At the DFT-PBEsol level, perovskite-type RbNbO₃ [Amm2, no. 38] (-4.5% (001) biaxial strain) shows a longest O bond length in the first coordination shell of 1.933 Å and a perpendicular strain ε⊥ along the (001) normal of 3.605 %.